With PBEsol, we obtain for the (110) facet of Zr₂Ni₂In (Cmmm) (15.0-Å-thick slab) a vacuum work function of 3.71 eV.

With HISS, we obtain for the (101) facet of Y₅Ag (P4/mmm) (13.6-Å-thick slab) a vacuum work function of 3.04 eV.

Calculations on the (100) surface of AgCuZn2 (I-4m2) (7.4 Å film) with LDA yield a vacuum work function of 4.59 eV.

Calculations on the (10-10) surface of La3Rh2CuIn3 (P-62m) (6.5 Å film) with r2SCAN yield a vacuum work function of 2.65 eV.

With vdW-DF2, we obtain for the (001) facet of chromium tetraphosphide (CrP₄) (C2/c) (10.6-Å-thick slab) a vacuum work function of 5.53 eV.

With r2SCAN, we obtain for the (100) surface of Y2HfRh2 (P4/mbm) (13.9 Å film) a vacuum work function of 3.25 eV.

With PBEsol, we obtain for a slab cut parallel to the (100) plane of TiPt₅ (thickness ≈ 10 Å) a vacuum work function of 5.23 eV.

Calculations on the (100) facet of LaRh₂P₂ (P4/nmm) (8.3-Å-thick slab) with r2SCAN+SOC yield a vacuum work function of 3.90 eV.

Calculations on the (0001) facet of diindium selenide (In₂Se) (P3̄m1) (11.1-Å-thick slab) with PBEsol yield a vacuum work function of 3.79 eV.

Calculations on the (110) facet of rutile-type molybdenum(IV) oxide (10.4-Å-thick slab) with PBEsol yield a vacuum work function of 5.31 eV. When MoO2 (P21/c) is measured, the work function is 5.9 eV (photoemission spectroscopy).

With r2SCAN, we obtain for a slab cut parallel to the (001) plane of IrNiO₄ (≈10-Å-thick layer, indices in the ordered crystal's lattice basis) (remark: doubtful) a vacuum work function of 6.16 eV.

Calculations on the (010) facet of HfZr₂TiN₄ (C2/m) (6.3-Å-thick slab) with r2SCAN+D3(BJ) yield a vacuum work function of 3.11 eV.

Calculations on the (110) facet of IrPdSi₂ (Pmc2₁) (9.0-Å-thick slab) with HSE06 yield a vacuum work function of 4.50 eV.

Calculations on the (001) facet of MgIn₂ (C2/c) (20.6-Å-thick slab) with PBEsol yield a vacuum work function of 3.90 eV.

Calculations on a slab cut parallel to the (112̄0) plane of potassium hexafluoroplatinate(V) (KPtF₆) (thickness ≈ 7 Å) with PBEsol yield a vacuum work function of 8.28 eV.

Calculations on the (010) facet of Ba₂Ir₂BGe₂ (C2/m) (4.3-Å-thick slab) with r2SCAN yield a vacuum work function of 3.60 eV.

Calculations on the (110) facet of La₅Ag₃ (P4/mmm) (13.3-Å-thick slab) with PBEsol yield a vacuum work function of 2.95 eV.

With PBEsol, we obtain for the (101̄0) facet of Sc₂AsS (R3̄m) (10.8-Å-thick slab) a vacuum work function of 3.79 eV.

Calculations on a slab cut parallel to the (010) plane of MgIn₃Sn₂ (thickness ≈ 14 Å, indices referred to the ordered cell, Ga substituted for the outermost Sn) with HSE06 yield a vacuum work function of 4.12 eV.

With HSEsol, we obtain for the (110) facet of MgPtCuIn (F4̄3m) (4.5-Å-thick slab) a vacuum work function of 3.83 eV.

With PBEsol, we obtain for the (010) surface of TiNbMoCo (Imm2) (8.5 Å film) a vacuum work function of 4.26 eV.

Calculations on the (11-20) surface of VMo2CrN4 (P3m1) (4.2 Å film) with r2SCAN+rVV10 yield a vacuum work function of 4.11 eV.

With HSE06, we obtain for the (100) surface of In2Ga2BAs5 (I-4m2) (5.9 Å film) a vacuum work function of 4.87 eV.

With v2-sregTM, we obtain for a (110) film of Hf2ZnIn (about 8 Å thick) a vacuum work function of 4.01 eV.

With PBEsol, we obtain for the (110) facet of TaFe₄Al₃ (P4/mmm) (8.3-Å-thick slab) a vacuum work function of 4.71 eV.

With r2SCAN, we obtain for the (001) facet of TiNb₂Ge₆ (C222) (13.5-Å-thick slab) a vacuum work function of 4.20 eV.

With r2SCAN, we obtain for the (001) facet of ThPo₂Br₂ (C2/m) (13.5-Å-thick slab) a vacuum work function of 4.99 eV.

With r2SCAN, we obtain for the (101̄0) facet of TaW₆ (R3̄) (10.3-Å-thick slab) a vacuum work function of 4.57 eV.

Calculations on the (100) surface of Rh4Ni3Ge (I4/mmm) (7.6 Å film) with PBEsol yield a vacuum work function of 5.04 eV.

With r2SCAN, we obtain for the (100) facet of Ti₅As₂S (Pbam) (10.2-Å-thick slab) a vacuum work function of 3.71 eV.

With r2SCAN, we obtain for the (001) facet of CaMg₄Ag₂ (P4₂/mnm) (4.5-Å-thick slab) (remark: doubtful) a vacuum work function of 3.61 eV.

With r2SCAN, we obtain for the (001) surface of Mg4Pt2Ga3 (C2/m) (10.9 Å film) a vacuum work function of 3.71 eV.